* amorphous In-Ga oxide (In:Ga = 2:1), 16 O atoms (those within 4 Å of the defect) at an O vacancy holding one H (charge -1; as H on metal; the missing O was bonded to 2 In and 1 Ga; nearest metals Ga at 1.5 Å, In at 2.0 Å, In at 2.6 Å, In at 3.2 Å and Ga at 3.2 Å): r2SCAN meta-GGA (remark: not checked against measurements; a learned potential made the glass; it may ionize in a larger cell; metals trap two of the electrons, and in HSE06 such forms are almost never as stable as charge +1; without the cell's charged background, about 0.2 eV higher per unit of positive charge) mean initial-state O 1s binding-energy shift (relative to the same atoms without the defect) -0.06 eV
* amorphous In-Ga-Zn-O (In:Ga:Zn = 1:2:1), O atom (bonded to 2 In and 1 Ga; 3.41 Å from the defect) at an O vacancy holding two H (charge +2; as one H on metal and a hydroxyl; the missing O was bonded to 2 In, 1 Ga and 1 Zn; nearest metals Zn at 2.0 Å, In at 2.2 Å, In at 2.3 Å, Ga at 2.5 Å and In at 3.4 Å): r2SCAN meta-GGA (remark: not checked against measurements; a learned potential made the glass; without the cell's charged background, about 0.2 eV higher per unit of positive charge; with the core hole its sign may differ) initial-state O 1s binding-energy shift (relative to its element's mean in the defect-free film) 0.12 eV, initial-state O 1s binding-energy shift (relative to the same atom without the defect) 0.22 eV
* amorphous Ga-Zn-O with Ga:Zn = 2:1, O atom (bonded to 2 Ga and 1 Zn; 3.71 Å from the defect) at interstitial H (charge -1; as a hydroxyl; nearest metals Ga at 2.4 Å, Ga at 2.4 Å, Ga at 2.7 Å, Zn at 2.8 Å and Ga at 3.1 Å): r2SCAN meta-GGA (remark: such values missed their lab check; a learned potential made the glass; metals trap two of the electrons; includes a lasting rearrangement of the glass) quadrupole coupling C_Q of ¹⁷O 5.39 MHz, field-gradient asymmetry η 0.34
* Ge(100)-(2×1):F with one F per dimer atom, etch step (*Ge)2(*GeF)GeF + H2O(g) → (*Ge)2(*GeF)Ge(OH) + HF(g) (H2O replacing F), 1.28 nm² cell: r2SCAN+rVV10 (remark: its k-points omit Γ, so the gap may be too wide) highest occupied level of the slab (before the step, relative to vacuum) -7.30 eV, lowest unoccupied level of the slab (before the step, relative to vacuum) -5.94 eV, highest occupied level of the slab (after the step, with any gaseous product gone, relative to vacuum) -6.94 eV
* In at the Σ13 (510)[001] symmetric tilt grain boundary in bcc Mo, substituting for Mo 2.2 Å from the boundary plane, one solute atom per 0.76 nm²: r2SCAN meta-GGA (remark: this method missed its lab check) segregation energy from a substitutional site in bulk Mo (negative if bound) -0.63 eV
* cubic rocksalt (B1) GaN with beryllium and titanium substituting 16.7% and 16.7% of the cations, respectively, stress-free, one quasi-random Ga32Be8Ti8N48 cell: DFT-LDA (remark: not checked against measurements) lattice constant a 4.169 Å
* wurtzite beryllia [No. 186], Li_Be-Li_Be associate, in its lowest form at each charge: DD-r2SCAN (remark: not checked against measurements) lowest principal value of the elastic dipole (positive if it expands the crystal) (charge -1, Fermi level at the valence band top) 5.3 eV, middle principal value of the elastic dipole (positive if it expands the crystal) (charge -1, Fermi level at the valence band top) 19.3 eV, highest principal value of the elastic dipole (positive if it expands the crystal) (charge -1, Fermi level at the valence band top) 19.6 eV
* orthorhombic hafnium dioxide [No. 29], point defect Rh_Hf: HSE06 hybrid DFT distance from the Rh atom to its nearest neighbour, O (charge +3) 1.82 Å, displacement of the Rh atom from the lattice site (charge +3) 0.33 Å, distance from the Rh atom to its nearest neighbour, O (charge +1) 1.81 Å, displacement of the Rh atom from the lattice site (charge +1) 0.32 Å, distance from the Rh atom to its nearest neighbour, O (charge 0) 1.94 Å, displacement of the Rh atom from the lattice site (charge 0) 0.27 Å
* cleavage of the Si–Si bond in the Si cluster model SiH2(SiH3)-SiH3 by aqueous HF2⁻, 6 further explicit waters, etchant at 1 mol/L, associative path: B3LYP-D4/C-PCM (remark: this method missed its lab check; rough, as its top isn't a saddle) Gibbs energy rise at 25 °C (between the two points that set ωB97M-V's barrier) 128.7 kJ/mol
* surface reaction Al(CH3)2Cl(a) → Al(CH3)Cl(a) + CH3(a) on Al-terminated Al3Ti(110) with I preadsorbed at 6.4 atoms nm⁻², 1.4 nm² cell: harmonic transition-state theory on optB88-vdW//rev-vdW-DF2 (remark: the same calculation in rev-vdW-DF2 missed its lab check on clean surfaces' barriers; the layer has a lower arrangement that the search missed; the barrier may be too high, as the path starts above the reactants' lowest state; the surface itself rearranges; counts from the reactant's rearranged layer; the top may be too high, as its layer is in a higher form than the reactant's; DFT didn't follow the whole path; may be too fast, as any rise to the separated fragments isn't counted) log10 of the reaction probability per collision from the gas (300 °C, if the layer doesn't block it) -19.8
* gas-phase oxidative addition TaHCp2 + HF → TaH2Cp2F: ωB97X-D3(BJ) activation entropy at 298 K and 1 bar (from separated reactants, singlet path) -158.3 J/(mol K), zero-point contribution to the activation enthalpy (from separated reactants, singlet path) 1.1 kJ/mol
* beta-Ga2O3 [C2/m], Fe on Ga's site next to Mg on Ga's site, charge 0, spin 2, on the Ga site with 6 O at a mean 2.00 Å and the Ga site with 6 O at a mean 2.00 Å, about C1 symmetry, nucleus: O with 1 Fe at 1.79 Å, 1 Ga at 1.88 Å and 1 Mg at 2.13 Å, 1.79 Å from the atom with the most spin: r2SCAN on HSE06 geometries quadrupole coupling eQVzz/h of ¹⁷O -5.92 MHz, net spin on the atom (in its Voronoi cell) 0.117 electrons